{"compound": "TiRh2Al3", "space_group": "P4/mmm", "system": "-0.75% biaxial strain in the (001) plane", "method": "HISS", "remark": "without LO-TO splitting", "highest zone-center phonon frequency [cm⁻¹]": 404}
{"compound": "monoclinic Ni4MgSb (nickel magnesium antimonide)", "space_group": "C2/m", "system": "using the Ni4ZnSb cell parameters", "method": "MACE-MPA-0 (machine-learned potential)", "remark": "without LO-TO splitting", "highest zone-center phonon frequency [cm⁻¹]": 357}
{"compound": "triclinic ordered Cd0.5Zn0.5SiSb0.5P1.5", "space_group": "P1", "system": "at a pressure of 8 GPa", "method": "MACE-MPA-0 (machine-learned potential)", "remark": "without LO-TO splitting", "highest zone-center phonon frequency [cm⁻¹]": 488}
{"compound": "rhombohedral MgCd2WO6 (magnesium cadmium tungsten oxide)", "space_group": "R3", "method": "PET-OMat-S (machine-learned potential)", "remark": "without LO-TO splitting", "highest zone-center phonon frequency [cm⁻¹]": 769}
{"compound": "Y2S2Se", "space_group": "Immm", "system": "+2.25% shear strain between [010] and [100]", "method": "DFT (r2SCAN)", "remark": "without LO-TO splitting", "highest zone-center phonon frequency [cm⁻¹]": 309}
{"compound": "L12 ZrRh3", "method": "vdW-DF3-opt2", "remark": "without LO-TO splitting", "highest zone-center phonon frequency [cm⁻¹]": 212}
{"compound": "orthorhombic ordered InP0.5Sb0.5", "space_group": "Pmn21", "method": "PET-OMAD-S (machine-learned potential)", "remark": "without LO-TO splitting", "highest zone-center phonon frequency [cm⁻¹]": 301}
{"compound": "Pd2In3", "space_group": "P-3m1", "system": "+1% uniaxial strain along [11-20]", "method": "DFT (r2SCAN)", "remark": "doubtful: the k-mesh, or the interpolation on it, may be too coarse; without LO-TO splitting", "highest zone-center phonon frequency [cm⁻¹]": 176}